Calculated properties

| Formula | Space group | Case | Method | Electronic density of states near the Fermi level (within about 0.2 eV) [states/eV per atom] |
|---|---|---|---|---|
| LaSc<sub>2</sub>Al<sub>3</sub> | P4/mmm | (110) surface plane, 9.8 Å thick film | r²SCAN+SOC | 0.508 |